First-principles data

At the AM05 level, cubic NiLiRb₂F₆ (#225) (spins alternating (111) planes) shows a net moment of 0.0 μB per atom.
At the DFT-LDA level, orthorhombic Fe₃Sr₂O₅ (#65) shows a net moment of 1.0 μB per atom.
At the r²SCAN level, Fe5Ni6Al (Immm) (+1.5% uniaxial strain along [001], other dimensions held) shows a net moment of 1.4 μB per atom.
According to PBEsol+SOC, rhombohedral Ag₃CoSr₄ (#166) (remark: not the ground state) has a net moment of 0.1 μB per atom.
At the GGA-PBEsol level, trigonal Fe₂Si (#164) (+1.6% uniaxial strain along [0001]) shows a net moment of 0.7 μB per atom.
At the r²SCAN level, tetragonal Zn₂NiPd₃ (#123) shows a net moment of 0.2 μB per atom.
According to DFT-LDA, cubic AlMn (#221) (+0.8% biaxial strain in the (001) plane) has a net moment of 0.9 μB per atom.
At the DFT-LDA level, orthorhombic Al₄NiPtAgCo (#47) shows a net moment of 0.0 μB per atom.
According to PBEsol+SOC, rhombohedral Co₃Pu (#166) (remark: doubtful: the run may have ended in a false, metastable or unconverged electronic or spin state) has a net moment of 0.0 μB per atom.
At the GGA-PBEsol level, orthorhombic ZnRuLaSr₃O₈ (#38) shows a net moment of 0.2 μB per atom.
According to HSE, monoclinic OsS₂Br₁₂ (#12) (at 0.5 GPa) has a net moment of 0.1 μB per atom.
At the GGA-PBEsol level, monoclinic CuFeSr₂O₄ (#12) (at 1.5 GPa) shows a net moment of 0.0 μB per atom.
According to r²SCAN, Nb2Co3Ag2 (R3m) has a net moment of 0.7 μB per atom.
According to HSE, Ta4RhFe3 (P4/mmm) (+0.75% shear strain between [100] and [001]) has a net moment of 0.7 μB per atom.
At the r²SCAN level, PtCo3Ga4 (R3) shows a net moment of 0.4 μB per atom.
According to DFT-LDA, cubic RhCoFe₄ (#216) has a net moment of 1.7 μB per atom.